Computed values

Task: estimate the r2SCAN result for PaMnRu2 (R-3m).
Answer: magnetization M 1.13 μ_B/atom

Q: What does r2SCAN give for La2NdCuAl2O9 (Imma) (remark: 4f moments left out)?
A: The magnetization M is 0.00 μ_B/atom.

Task: estimate the r2SCAN+rVV10 result for CaBi2Se4 (R-3m).
Answer: magnetization M 0.00 μ_B/atom

Q: What does HSE06 give for Li11Sr4Ca4CuP4N16 (P1)?
A: The magnetization M is 0.00 μ_B/atom.

Q: What does r2SCAN give for FeCoAlGe (F-43m)?
A: The magnetization M is 0.00 μ_B/atom.

Q: What does r2SCAN give for tetragonal CrB (remark: the magnetic order is undecided)?
A: The magnetization M is 0.00 μ_B/atom.

Q: What does r2SCAN give for TlSc3O6 (Ia-3)?
A: The magnetization M is 0.00 μ_B/atom.

Task: estimate the r2SCAN+U result for Ni2MoO6 (P42/mnm).
Answer: magnetization M 0.00 μ_B/atom

Q: What does r2SCAN+U give for SrNiO3 (Pbca)?
A: The magnetization M is 0.00 μ_B/atom.

Q: What does r2SCAN give for LuScC (C2/m) (remark: the magnetic order is undecided)?
A: The magnetization M is 0.06 μ_B/atom.

Q: What does r2SCAN give for LiTiTa3N5 (C2/m) (remark: the magnetic order is undecided)?
A: The magnetization M is 0.01 μ_B/atom.

Q: What does r2SCAN give for K24Ir8O33 (Cmm2) (remark: the magnetic order is undecided)?
A: The magnetization M is 0.00 μ_B/atom.

Task: estimate the r2SCANh result for Mg12TcAs5N18 (Cm).
Answer: magnetization M 0.00 μ_B/atom

Q: What does r2SCAN give for NiPdAlGe2 (P3m1)?
A: The magnetization M is 0.00 μ_B/atom.

Task: estimate the PBEsol result for AcHf2N3 (P-3m1).
Answer: magnetization M 0.00 μ_B/atom

Task: estimate the HSEsol result for Mg23Sb2Se15S8 (P1).
Answer: magnetization M 0.00 μ_B/atom

Q: What does HSE06 give for Zn2P2S6 (P-1)?
A: The magnetization M is 0.00 μ_B/atom.

Task: estimate the HSEsol result for Be11NiSe12 (Fdd2).
Answer: magnetization M 0.00 μ_B/atom

Q: What does r2SCAN give for Sm3Y2Pt2Pb (P-42m) (remark: 4f moments left out)?
A: The magnetization M is 0.04 μ_B/atom.

Q: What does r2SCAN give for Fe3Al2Si3 (P-4n2)?
A: The magnetization M is 0.00 μ_B/atom.

Task: estimate the r2SCAN+U+rVV10 result for TiO(NO3)2 (P31).
Answer: magnetization M 0.00 μ_B/atom

Task: estimate the r2SCAN result for Ba2YReO6 (Fm-3m) (remark: the magnetic order is undecided).
Answer: magnetization M 0.20 μ_B/atom

Task: estimate the r2SCAN+rVV10 result for AgMgSiTe3 (C2/m).
Answer: magnetization M 0.00 μ_B/atom

Task: estimate the HSE06+D3 result for CrIn2SnAs4 (I-42m) (remark: the magnetic order is undecided).
Answer: magnetization M 0.50 μ_B/atom